First-principles data

Calculations on Pt2ZrHf2 in P4/mbm with r²SCAN yield a permittivity at 633 nm (ε1) of -5.5 and a permittivity at 633 nm (ε2) of 23.

Calculations on Ti3Ir4Zn in Pmma with r²SCAN yield a permittivity at 633 nm (ε1) of 11 and a permittivity at 633 nm (ε2) of 26.

With r²SCAN, we obtain for Zn3Au3Ag2 in Immm a permittivity at 633 nm (ε1) of -16 and a permittivity at 633 nm (ε2) of 8.2.

Calculations on Ga3Mg2Sc in P4/mmm with r²SCAN yield a permittivity at 633 nm (ε1) of -12 and a permittivity at 633 nm (ε2) of 25.

With r²SCAN+rVV10, we obtain for YCa4Se5 in I4/m a permittivity at 633 nm (ε1) of 3.2 and a permittivity at 633 nm (ε2) of 0.32.

With r²SCAN, we obtain for Sc4P3S in Pm-3m a permittivity at 633 nm (ε1) of 6.9 and a permittivity at 633 nm (ε2) of 8.2.

With r²SCAN, we obtain for Zn2Pt2ScSr in P-3m1 a permittivity at 633 nm (ε1) of -3.3 and a permittivity at 633 nm (ε2) of 15.

With r²SCAN, we obtain for In5AgY3 in P-62m a permittivity at 633 nm (ε1) of 1.9 and a permittivity at 633 nm (ε2) of 21.

With r²SCAN, we obtain for Y4Au2In5 in P2/m a permittivity at 633 nm (ε1) of -2.0 and a permittivity at 633 nm (ε2) of 18.

With r²SCAN, we obtain for SnCaGe in Cmcm a permittivity at 633 nm (ε1) of -9.9 and a permittivity at 633 nm (ε2) of 18.

Calculations on Bi3Sn4 in R-3m with r²SCAN+rVV10 yield a permittivity at 633 nm (ε1) of -40 and a permittivity at 633 nm (ε2) of 10.

With r²SCAN, we obtain for InZn3Rh4 in R-3m a permittivity at 633 nm (ε1) of 0.68 and a permittivity at 633 nm (ε2) of 16.

Calculations on Ga3PdIr2 in P4/mmm with r²SCAN yield a permittivity at 633 nm (ε1) of -2.7 and a permittivity at 633 nm (ε2) of 13.

With r²SCAN, we obtain for InTaTi2 in P4/mmm a permittivity at 633 nm (ε1) of 6.6 and a permittivity at 633 nm (ε2) of 22.

With r²SCAN, we obtain for Zr6MnCu in I4/mmm a permittivity at 633 nm (ε1) of -8.8 and a permittivity at 633 nm (ε2) of 20.

Calculations on W2VTa in Fm-3m with r²SCAN yield a permittivity at 633 nm (ε1) of 0.11 and a permittivity at 633 nm (ε2) of 23.

Calculations on GaAu3Ba4 in Pmm2 with r²SCAN yield a permittivity at 633 nm (ε1) of -4.5 and a permittivity at 633 nm (ε2) of 9.0.

Calculations on Ga3CoLa3Ge2 in P-62m with r²SCAN yield a permittivity at 633 nm (ε1) of 7.0 and a permittivity at 633 nm (ε2) of 31.

Calculations on ScCoCuGa in F-43m with r²SCAN yield a permittivity at 633 nm (ε1) of 1.0 and a permittivity at 633 nm (ε2) of 15.

With r²SCAN, we obtain for HfVCo4 in F-43m a permittivity at 633 nm (ε1) of -5.6 and a permittivity at 633 nm (ε2) of 26.

With r²SCAN, we obtain for In3Zn2La3 in Immm a permittivity at 633 nm (ε1) of -5.4 and a permittivity at 633 nm (ε2) of 29.

With r²SCAN, we obtain for Hf2Pd2Au in Cmcm a permittivity at 633 nm (ε1) of 4.2 and a permittivity at 633 nm (ε2) of 10.

With r²SCAN, we obtain for Cr4NbZr in F-43m a permittivity at 633 nm (ε1) of 3.4 and a permittivity at 633 nm (ε2) of 49.

With r²SCAN, we obtain for Mn8N in I4/mmm a permittivity at 633 nm (ε1) of 2.9 and a permittivity at 633 nm (ε2) of 12.

With r²SCAN, we obtain for Ba2Pd8As in Amm2 a permittivity at 633 nm (ε1) of -0.69 and a permittivity at 633 nm (ε2) of 19.

Calculations on Cs3In2I7 in I4/mmm with r²SCAN+rVV10 yield a permittivity at 633 nm (ε1) of 3.6 and a permittivity at 633 nm (ε2) of 0.23.

With r²SCAN, we obtain for GaZnPtSr in R3m a permittivity at 633 nm (ε1) of -11 and a permittivity at 633 nm (ε2) of 8.5.

Calculations on Al2Cu3Y in P6/mmm with r²SCAN yield a permittivity at 633 nm (ε1) of -5.2 and a permittivity at 633 nm (ε2) of 9.8.

With r²SCAN, we obtain for AuCuTi4 in P4/mmm a permittivity at 633 nm (ε1) of -1.4 and a permittivity at 633 nm (ε2) of 29.

Calculations on Al3Zn2Hf in Cmmm with r²SCAN yield a permittivity at 633 nm (ε1) of 6.6 and a permittivity at 633 nm (ε2) of 35.

Calculations on Ca3Mg2Al in P4/mmm with r²SCAN yield a permittivity at 633 nm (ε1) of -6.7 and a permittivity at 633 nm (ε2) of 12.

Calculations on Al3PdIr2Zr3 in P-62m with r²SCAN yield a permittivity at 633 nm (ε1) of 4.2 and a permittivity at 633 nm (ε2) of 27.